Task: estimate the transition-state theory on optB88-vdW//r²SCAN+rVV10 result for the reaction [C2H6N]* + AlMe2(OiPr) → Me* + [C2H6N]AlMe(OiPr) (AlMe2(OiPr) = isopropoxodimethylaluminium) at a full inhibitor layer of bis(dimethylamino)dimethylsilane (bound by SiMe2(NMe2)2 → SiC4H12N* + C2H6N*; 1.3 per nm²) on bare W(110) (1.48 nm² cell, gas at 10 Pa) (remark: not checked against measurements; from a constrained structure, not a true saddle; the top may be a constrained point on the way into the layer; with estimated vibrations).
Answer: lg(k/s⁻¹) for the reaction starting from the adsorbed state, 250 °C -0.8

Task: estimate the transition-state theory on HSE06-D3(BJ)//r²SCAN+rVV10 result for the reaction O-[C3H9Si]* + Ru(EtCp)(dmpd) → O-Ru(EtCp)* + [C3H9Si]dmpd (Ru(EtCp)(dmpd) = (2,4-dimethylpentadienyl)(ethylcyclopentadienyl)ruthenium) at a full inhibitor layer of (dimethylamino)trimethylsilane (bound by SiMe3(NMe2) + H* → SiC3H9* + C2H7N; 2.8 per nm²), less one molecule per cell, on amorphous SiO2 surface bearing 4.1 OH groups per nm² (1.45 nm² cell, gas at 10 Pa) (remark: not checked against measurements; a higher saddle may lie on the way; from a constrained structure, not a true saddle; one patch of a glass that a learned potential made; the slab has a lower form; with estimated vibrations).
Answer: lg(k/s⁻¹) for the reaction starting from the adsorbed state, 250 °C -15.2

Q: What does transition-state theory on optB88-vdW//r²SCAN+rVV10 give for the reaction [C4H9S]* + TiCl4 → Cl* + [C4H9S]TiCl3 at a full inhibitor layer of butanethiol (bound by BuSH → C4H9S* + ½ H2; 5.7 per nm²), less one molecule per cell, on Ru(0001) (clean surface) (1.57 nm² cell, gas at 10 Pa) (remark: not checked against measurements; each molecule is taken to wait as the bound ion; from a constrained structure, not a true saddle; the adsorbed precursor is ionized, so this holds only at about one per cell; the products lie above the transition state; the top may be a constrained point on the way into the layer; with estimated vibrations)?
A: The lg(k/s⁻¹) for the reaction starting from the adsorbed state, 250 °C is 4.8.

Q: What does transition-state theory on HSE06-D3(BJ)//r²SCAN+rVV10 give for the reaction O-H* + MoO2Br2 → O-MoOBr2(OH)* on amorphous HfO2 surface bearing 6.7 OH groups per nm² (1.19 nm² cell, gas at 10 Pa) (remark: r2SCAN+rVV10 missed its lab check on sticking probabilities; one patch of a glass that a learned potential made)?
A: The lg(k/s⁻¹) for the reaction starting from the adsorbed state, 250 °C is 10.7.

Q: What does transition-state theory on optB88-vdW//r²SCAN+rVV10 give for the reaction [C4H10N]* + HfCl4 → Cl* + [C4H10N]HfCl3 at a full inhibitor layer of butylamine (bound by BuNH2 → C4H10N* + ½ H2; 6.1 per nm²) on Cu(111) (clean surface) (1.48 nm² cell, gas at 10 Pa) (remark: not checked against measurements; from a constrained structure, not a true saddle; with estimated vibrations)?
A: The lg(k/s⁻¹) for the reaction starting from the adsorbed state, 250 °C is -15.2.

Q: What does transition-state theory on HSE06-D3(BJ)//r²SCAN+rVV10 give for the reaction O-[C3H9Si]* + GaCl3 → O-GaCl2* + [C3H9Si]Cl at a full inhibitor layer of (dimethylamino)trimethylsilane (bound by SiMe3(NMe2) + H* → SiC3H9* + C2H7N; 2.7 per nm²) on amorphous Al2O3 surface bearing 7.2 OH groups per nm² (1.11 nm² cell, gas at 10 Pa) (remark: not checked against measurements; one patch of a glass that a learned potential made; the slab has a lower form; with estimated vibrations)?
A: The lg(k/s⁻¹) for the reaction starting from the adsorbed state, 250 °C is -2.8.

Q: What does transition-state theory on HSE06-D3(BJ)//r²SCAN+rVV10 give for the reaction [C5H7O2]* + Ru(tmm)(CO)3 → [C5H7O2]Ru(tmm)(CO)2* + CO (Ru(tmm)(CO)3 = tricarbonyl(trimethylenemethane)ruthenium) at a full inhibitor layer of acetylacetone (enol) (bound by Hacac + OH* → C5H7O2* + H2O; 3.0 per nm²) on hydroxylated monoclinic ZrO2 (-111) surface with a bridging OH density of 4.5 nm⁻² (1.33 nm² cell, gas at 10 Pa) (remark: not checked against measurements; from a constrained structure, not a true saddle; with estimated vibrations)?
A: The lg(k/s⁻¹) for the reaction starting from the adsorbed state, 250 °C is -36.2.

Q: What does transition-state theory on rev-vdW-DF2//r²SCAN+rVV10 give for the reaction O-[C5H13O2Si]* + Hf(NMe2)4 → O-Hf(NMe2)3* + [C5H13O2Si]NMe2 (Hf(NMe2)4 = tetrakis(dimethylamido)hafnium) at a full inhibitor layer of trimethoxy(propyl)silane (bound by Si(nPr)(OMe)3 + H* → SiC5H13O2* + CH4O; 1.8 per nm²) on TiN(111) terminated by a full O overlayer where the next N plane would sit, with one H per three O (1.62 nm² cell, gas at 10 Pa) (remark: not checked against measurements; from a constrained structure, not a true saddle; other bonds change too; with estimated vibrations)?
A: The lg(k/s⁻¹) for the reaction starting from the adsorbed state, 250 °C is -34.5.

Q: What does transition-state theory on optB88-vdW//r²SCAN+rVV10 give for the reaction N-H* + Mo(PhEt)2 → N-Mo(PhEt)(PhEt·H)* (Mo(PhEt)2 = bis(ethylbenzene)molybdenum) on a-Si3N4 slab terminated by NH2 (4.3 nm⁻²) and NH (4.3 nm⁻²) (1.16 nm² cell, gas at 10 Pa) (remark: r2SCAN+rVV10 missed its lab check on sticking probabilities; a lower path may exist; crowded by its periodic images; its edge-sharing tetrahedra may be unusually reactive; one patch of a glass that a learned potential made; the slab has a lower form; with estimated vibrations)?
A: The lg(k/s⁻¹) for the reaction starting from the adsorbed state, 250 °C is -6.7.

Task: estimate the transition-state theory on rev-vdW-DF2//r²SCAN+rVV10 result for the reaction [C4H9S]* + Hf(NMe2)4 → NMe2* + [C4H9S]Hf(NMe2)3 (Hf(NMe2)4 = tetrakis(dimethylamido)hafnium) at a full inhibitor layer of butanethiol (bound by BuSH → C4H9S* + ½ H2; 6.1 per nm²), less one molecule per cell, on Co(0001) (clean surface) (1.47 nm² cell, gas at 10 Pa) (remark: not checked against measurements; an inhibitor lifts off the surface, over an unknown barrier; from a constrained structure, not a true saddle; with estimated vibrations).
Answer: lg(k/s⁻¹) for the reaction starting from the adsorbed state, 250 °C -31.3

Q: What does transition-state theory on optB88-vdW//r²SCAN+rVV10 give for the reaction MoCl5 → MoCl4* + Cl* at a full inhibitor layer of aniline (bound by aniline → C6H6N* + ½ H2; 2.6 per nm²) on Mo(110) (clean surface) (1.54 nm² cell, gas at 10 Pa) (remark: not checked against measurements; each molecule is taken to wait as the bound ion; from a constrained structure, not a true saddle; the adsorbed precursor is ionized, so this holds only at about one per cell; the inhibitors move aside, over an unknown barrier; the top may be a constrained point on the way into the layer; with estimated vibrations)?
A: The lg(k/s⁻¹) for the reaction starting from the adsorbed state, 400 °C is -3.1.

Task: estimate the transition-state theory on rev-vdW-DF2//r²SCAN+rVV10 result for the reaction pyridine → C5H5N* (in which its C bonds to the surface's O) on disordered RuO2 layer on Ru(0001), with 3.8 OH per nm² (a model of ruthenium's native oxide) (1.57 nm² cell, gas at 10 Pa) (remark: this method missed its lab check on sticking probabilities; a higher saddle may lie on the way; includes a rearrangement of the surface; its electronic state is in doubt; one patch of a glass that a learned potential made; with estimated vibrations).
Answer: lg(k/s⁻¹) for the reaction starting from the adsorbed state, 250 °C -5.4

Q: What does transition-state theory on optB88-vdW//r²SCAN+rVV10 give for the reaction O-[C5H13O2Si]* + Ru(EtCp)2 → O-Ru(EtCp)* + [C5H13O2Si]EtCp (Ru(EtCp)2 = bis(ethylcyclopentadienyl)ruthenium) at a full inhibitor layer of trimethoxy(propyl)silane (bound by Si(nPr)(OMe)3 + H* → SiC5H13O2* + CH4O; 2.0 per nm²) on amorphous WO3 with 4.1 OH per nm² (a model of tungsten's native oxide) (1.46 nm² cell, gas at 10 Pa) (remark: not checked against measurements; a structure isn't fully relaxed; from a constrained structure, not a true saddle; one patch of a glass that a learned potential made; with estimated vibrations)?
A: The lg(k/s⁻¹) for the reaction starting from the adsorbed state, 250 °C is -43.2.